{"compound": "subsurface H interstitial in CoSi(100) (Co/Si termination)", "system": "adsorbate density 10.3 H nm⁻² (8/cell), lowest-energy position of the weakest-bound atom for depths from 2.15 to 4.3 Å, remaining adsorbates on the surface", "method": "rev-vdW-DF2", "remark": "metastable, as a structure with two adatoms bonded lies lower", "height of H above the clean surface's top atoms [Å]": -3.87, "distance from H to the nearest Co [Å]": 1.66, "distance from H to the nearest Si [Å]": 2.10, "distance from H to the nearest other H of the layer [Å]": 5.75, "Bader charge of H [e]": -0.24}
{"compound": "reduced-density amorphous InGaZnO₄ (ρ = 5.53 g cm⁻³)", "system": "O atom (bonded to 3 In; 2.95 Å from the defect) at an O vacancy holding one H (charge -1; as H on metal; the missing O was bonded to 4 In; nearest metals In at 1.9 Å, In at 2.0 Å, In at 2.5 Å, In at 2.7 Å and Ga at 3.6 Å)", "method": "LAK on r²SCAN geometries", "remark": "such values missed their lab check; a learned potential made the glass; metals trap two of the electrons, and in HSE06 such forms are almost never as stable as charge +1; includes a lasting rearrangement of the glass", "quadrupole coupling C_Q of ¹⁷O [MHz]": 3.24}
{"compound": "SiH(NMe2)3 adsorbed on bare Ru(0001)", "system": "coverage 0.99 per nm², reacted: split into SiC6H18N3 (on Ru) and H (on Ru), 1 Si-H bond opened", "method": "vdW-DF2", "remark": "the same calculation in r2SCAN+rVV10 missed its lab check; other products may be lower", "reactive adsorption energy from the gas (negative if exothermic) [eV]": -1.74}
{"compound": "the reaction Ti(HCl)(NH)* → Ti(NH)* + HCl* on N/Ti-terminated TiN(100)", "method": "optB88-vdW//rev-vdW-DF2", "remark": "the same calculation in rev-vdW-DF2 missed its lab check; freeing the products takes more than this barrier; only an estimate, as no saddle converged; a reactant or product has no intact minimum; further bonds break past the saddle", "activation barrier from the adsorbed reactant [eV]": 0.32}
{"compound": "clean Cu(111) surface", "system": "one impact of a neutral 5 eV H atom, at normal incidence, aiming point 0.1 Å from the highest Cu atom, line of incidence 0.10 Å from surface Cu and 1.36 Å from Cu at a depth of 2.1 Å, substrate at 0 K", "method": "r²SCAN molecular dynamics", "remark": "one trajectory, not a mean; leaves out the loss to the electrons, which may be larger", "greatest depth of the H (below the host's highest atom, negative above it) [Å]": -0.90, "closest approach of the projectile to any Cu atom [Å]": 0.91}
{"compound": "methylated amorphous SiO₂ as a model for SiOCH, with 2.8 Si–CH₃ nm⁻² and 1.4 OH nm⁻²", "system": "H2 adsorbed on a full inhibitor layer of bis(dimethylamino)dimethylsilane (bound by SiMe2(NMe2)2 + H* → SiC4H12N* + C2H7N; 0.7 per nm²), 10 Pa gas pressure, 1.45 nm² cell", "method": "transition-state theory on optB88-vdW//r²SCAN+rVV10", "remark": "r2SCAN+rVV10 missed its lab check on layers' densities and losses; one patch of a glass that a learned potential made; the slab may have a lower form", "log10 of the equilibrium fractional coverage by the intact molecule, ignoring reactions (250 °C)": -7.3}
{"compound": "Si(111) with every top Si atom bearing a single F", "system": "etch step (*Si)3SiF + H(g) → (*Si)2SiHF + *Si• (H• breaking the Si-Si back bond), simulation cell with a 1.15 nm² cross-section parallel to the surface", "method": "rev-vdW-DF2//r²SCAN+rVV10", "remark": "not checked against measurements; its electronic state is in doubt", "reaction energy (from the separated reactants to the product) [eV]": -1.10}
{"compound": "NaBa2O", "space_group": "Cmme", "system": "r2SCAN structure, axes a < c < b", "method": "LAK + Boltzmann transport with a constant mean free path", "remark": "the same calculation in r2SCAN missed its lab check; without dispersion, so weakly bound layers or chains may lie too far apart", "ordinary weak-field Hall coefficient at 295 K (negative if electron-like) (field along a) [×10⁻¹⁰ m³/C]": 5.56, "ordinary weak-field Hall coefficient at 295 K (negative if electron-like) (field along b) [×10⁻¹⁰ m³/C]": -4.15, "ordinary weak-field Hall coefficient at 295 K (negative if electron-like) (field along c) [×10⁻¹⁰ m³/C]": -4.89, "ordinary weak-field Hall coefficient at 295 K (negative if electron-like) (averaged over directions) [×10⁻¹⁰ m³/C]": -1.16}
{"compound": "La-doped polar orthorhombic Hf₀.₅Zr₀.₅O₂ (Pca2₁) with La on 6.25% of cation sites and charge-compensating vacancies on 1.56% of O sites", "system": "unstressed, a single quasi-random Hf₁₅Zr₁₅La₂O₆₃ supercell, uniform P reversal in which polar and spacer layers trade places", "method": "LDA", "remark": "the same calculation in r2SCAN+rVV10 missed its lab check; real films switch at far lower fields", "intrinsic coercive field from the path's steepest slope (forward) [MV/cm]": 10.4, "intrinsic coercive field from the path's steepest slope (backward) [MV/cm]": 3.9}
{"compound": "a single Ir adatom on Mo(110), with half a layer of O in threefold hollows (2×1)", "method": "r²SCAN+rVV10", "remark": "this method missed its lab check on metal adatoms; the adatom is metastable, as it's lower once it enters or rearranges the surface", "adsorption energy from the free atom (negative if bound) [eV]": -5.814}
{"compound": "gas-phase dissociative electron attachment e⁻ + Ta(NtBu)(NEtMe)3 → Ta(NEtMe)3⁻ + NtBu", "method": "ωB97M-V//ωB97X-D3(BJ)", "remark": "not checked against measurements; the double hybrid and the other functionals disagree", "thermochemical threshold energy at 0 K [eV]": 6.31}
{"compound": "a Ga dangling bond (backed by three N) near the interface of SiO2 on the polar faces of GaN", "system": "0.7 Å into the GaN from interface 1, the Ga face, (0001), of GaN against SiO2, total charge 0, reaction: Ga• + H2O → Ga-OH + H", "method": "RPBE + transition-state theory with a kT/h prefactor", "remark": "one path at one site in one model; the released atom ends up bonded, not free; may include a change elsewhere in the stack; not checked against measurements", "log10 of the zero-point-corrected forward rate per second (at 125 °C)": -4.0, "log10 of the zero-point-corrected forward rate per second (at 400 °C)": 3.1}
{"compound": "TaNBr₃* → TaBr₃* + N* on ε-TaN(101̄1) (N-terminated)", "method": "rev-vdW-DF2", "remark": "the saddle has no imaginary mode on a rigid slab; the barrier may be too low, as DFT didn't follow the whole path", "Ta-N distance in the transition state (breaking bond) [Å]": 3.47, "net Bader charge on the adsorbate in the transition state [e]": -1.30, "zero-point correction to the forward barrier [eV]": -0.03}
{"compound": "amorphous-phase HfSiO₄", "system": "one Kr atom, lowest-energy site in one cell, centered 3.32 Å from the nearest atom of the pristine glass, shortest contact Kr–O 3.38 Å", "method": "r²SCAN+rVV10", "remark": "not checked against measurements; a learned potential made the glass", "solution energy (from the free gas, negative if bound) [eV]": -0.38, "zero-point correction to the solution energy [eV]": 0.01}
{"compound": "gaseous Al(nBu)Cl2", "method": "PBE0-D3(BJ)", "Al-C distance (centre to ligand) [Å]": 1.939, "Al-Cl distance (centre to ligand) [Å]": 2.100, "intrinsic atomic orbital charge on the central Al [e]": 1.03, "Bader charge on the central Al [e]": 2.34}
{"compound": "beta-Si₃N₄", "system": "titanium interstitial (Tiᵢ), charge +2, spin 1, about S6 symmetry, nucleus: Si with 4 N at 1.72 to 1.75 Å, 4.54 Å from the atom with the most spin, mean of 6 alike", "method": "HSE06", "net spin on the atom (in its Voronoi cell) [electrons]": 0.001}
{"compound": "monoclinic HfO₂", "system": "complex of fluorine substituting for oxygen and the fluorine interstitial (F_O–Fᵢ), charge -1, spin 1/2, on the O site with 3 Hf at a mean 2.08 Å, about C1 symmetry, nucleus: Hf with 6 O at 2.12 to 2.23 Å and 2 F at 2.30 to 2.65 Å, with the most spin", "method": "PBEsol on HSE06 geometries", "remark": "hardly checked against measurements for such a metal; the orbital term is left out, and may be large; the isotropic part lacks core polarization", "isotropic ¹⁷⁷Hf hyperfine coupling a [MHz]": 0.41, "axial ¹⁷⁷Hf hyperfine coupling b (A∥ = a + 2b) [MHz]": 6.43}
{"compound": "Si(OH)F₂-OSiH₃ + NH₂OH(aq) (Si–O cleavage, attack via the etchant's O, SiO₂ cluster model)", "system": "microsolvated by 3 extra waters, 1 mol/L etchant, associative route, not the most favorable path found", "method": "r²SCAN-D4/SMD//B3LYP-D4", "remark": "this method missed its lab check", "Gibbs energy barrier at 25 °C (largest rise from the reactants or any minimum reached first) [kJ/mol]": 73.7}
{"compound": "amorphous Ta2O5", "system": "one He atom, at one cell's bottleneck, in a ring of 5 Ta and 5 O atoms, centred 1.84 Å from the nearest atom of the undisturbed glass, closest contact He to O 2.37 Å, at the transition state", "method": "r²SCAN+rVV10", "remark": "a learned potential made the glass", "Bader charge of He [e]": -0.03, "largest displacement of an atom of the glass [Å]": 0.53, "strain energy of the glass [eV]": 0.11}
{"compound": "Sn-doped β-Ga₂O₃ (C2/m, 8.33% of Ga sites substituted, 3.2×10²¹ cm⁻³)", "system": "periodically repeated neutral dopants, site with 6 O neighbors and point symmetry m, r2SCAN lattice constants of the pristine host, no SOC", "method": "TASK on r²SCAN geometries", "remark": "not checked against measurements", "Fermi level above the conduction band edge (undoped host with as many electrons in jellium) [eV]": 1.837}
{"compound": "free-electron attachment to gas-phase B(AsH₃) producing the atomic boron anion and neutral AsH₃", "method": "PBE0-D3(BJ)//ωB97X-D3(BJ)", "remark": "not checked against measurements", "thermochemical threshold energy at 0 K [eV]": 0.00}
{"compound": "isolated bismuth atom on a free-standing hexagonal BN monolayer with a single boron vacancy", "method": "rev-vdW-DF2 on r²SCAN+rVV10 geometries", "remark": "the same calculation in r2SCAN+rVV10 missed its lab check; the saddle is unconfirmed", "energy relative to the free atom (at the transition state for passing through) [eV]": -0.89, "energy relative to an adatom on the pristine sheet (at the transition state for passing through) [eV]": -0.72}
{"compound": "a-Al₂O₃ with an OH site density of 7.2 sites/nm²", "system": "bis(cyclopentadienyl)dihydridomolybdenum adsorbed on a full inhibitor layer of acetic acid (bound by AcOH + OH* → C2H3O2* + H2O; 5.4 per nm²), cell footprint 1.11 nm²", "method": "r²SCAN+rVV10", "remark": "one patch of a glass that a learned potential made; the reference layer relaxed to a lower form; the slab has a lower form", "shortest distance from the molecule's H to an inhibitor's O [Å]": 2.29, "height of the precursor's Mo above the undisturbed layer's top heavy atom [Å]": 2.7, "net Bader charge of the adsorbed molecule [e]": 0.00}
{"compound": "amorphous mixed oxide of indium, gallium and zinc in the atomic proportions 1:3:6", "system": "In atom (neighbours O at 2.11, 2.13, 2.14, 2.15 and 2.24 Å; nearest metal Zn at 3.23 Å; 5.23 Å from the defect) at an O vacancy (charge +1; the missing O was bonded to 2 Ga and 2 Zn; nearest metals Ga at 1.9 Å, Zn at 2.4 Å, Zn at 2.4 Å, Ga at 2.7 Å and Ga at 3.5 Å)", "method": "r²SCAN", "remark": "a learned potential made the glass; this form is never the stable one in HSE06", "net s spin on the atom (in its PAW sphere) [electrons]": 0.001, "net p spin on the atom (in its PAW sphere) [electrons]": 0.000, "net d spin on the atom (in its PAW sphere) [electrons]": 0.000}
{"compound": "a parallel bilayer of MoSe2 midway between AbA BcB and AbA CaC stacking", "system": "sites lettered from the bottom, anions in capitals, in an applied vertical field D/ε0, positive upward, atoms held fixed", "method": "rev-vdW-DF2", "remark": "not checked against measurements", "energy relative to AbA BcB stacking at -2 V/nm [meV per unit cell]": 17.93, "energy relative to AbA BcB stacking at -1 V/nm [meV per unit cell]": 17.67, "energy relative to AbA BcB stacking at -0.4 V/nm [meV per unit cell]": 17.51, "energy relative to AbA BcB stacking at 0 V/nm [meV per unit cell]": 17.40, "energy relative to AbA BcB stacking at 0.4 V/nm [meV per unit cell]": 17.28, "energy relative to AbA BcB stacking at 1 V/nm [meV per unit cell]": 17.11}
{"compound": "monoclinic Ga₂O₃", "system": "oxygen-site vacancy (V_O), oxygen site having 3 gallium neighbours, mean distance 1.91 Å, excess of spin-up over spin-down worth 0 μB at charge +2 and 1 μB at charge +1, charge +2 relaxed to a metastable form", "method": "r²SCAN", "remark": "one charge is never the lowest (negative U); this method missed its lab check", "transition level above valence band (+2/+1) [eV]": 2.16, "transition level below conduction band (+2/+1) [eV]": 0.86}
{"compound": "intermediate of the gas-phase ligand exchange Mo(CH2CHCH2)Cp(CO)2 + AlCl3 → MoCpCl(CO)2 + Al(CH2CHCH2)Cl2", "system": "singlet, with both the reactant and the product bonds", "method": "PW6B95-D3(BJ)//ωB97X-D3(BJ)", "remark": "not checked against measurements", "enthalpy at 298 K relative to the separated reactants [kJ/mol]": -41.2}
{"compound": "a regular O atom near the interface of amorphous Al2O3 on ZnO(11-20)", "system": "0.8 Å into the amorphous Al2O3 from interface 2, total charge +1, reaction: O-H → H on another O, sought towards the channel's middle", "method": "HISS + transition-state theory with a kT/h prefactor", "remark": "one path at one site in one model; the products have a lower arrangement; not checked against measurements", "log10 of the zero-point-corrected reverse rate per second (at 125 °C)": 1.2, "log10 of the zero-point-corrected reverse rate per second (at 400 °C)": 6.2}
{"compound": "TiBr₄* + AlH₂* -> AlH₂Br* + TiBr₃* on γ-TiAl(110) with Al termination", "method": "optB88-vdW//rev-vdW-DF2", "remark": "the same calculation in rev-vdW-DF2 missed its lab check", "activation barrier from the separately adsorbed reactants [eV]": 0.28}
{"compound": "gas-phase ion-pair formation e⁻ + GeMe3(SiMe3) → GeMe2(SiMe3)⁺ + CH3⁻ + e⁻", "method": "r²SCAN-D4//ωB97X-D3(BJ)", "remark": "not checked against measurements", "thermochemical threshold energy at 0 K [eV]": 9.24}
{"compound": "RuSi", "space_group": "Pm-3m", "system": "free-standing 1.9 nm thick (100) film, 13 atomic layers, both faces Si-terminated, 300 K, current along [011]", "method": "r²SCAN", "remark": "not checked against measurements", "ballistic conductance per width [G₀/nm]": 15.1, "ballistic conductance per cross-sectional area [×10¹⁵ S/m²]": 0.617, "ratio to the bulk's ballistic conductance per area": 1.43, "ratio to the bulk's conductivity (at the same constant relaxation time)": 0.766}
{"compound": "first intermediate in the aqueous cleavage of the Si-O bond of Si(OH)2F-OH by H3PO4", "system": "3 further explicit waters, etchant at 1 mol/L, associative path; at this point: adduct", "method": "B3LYP-D4/C-PCM", "Si-O distance (bond to the leaving group) [Å]": 1.683}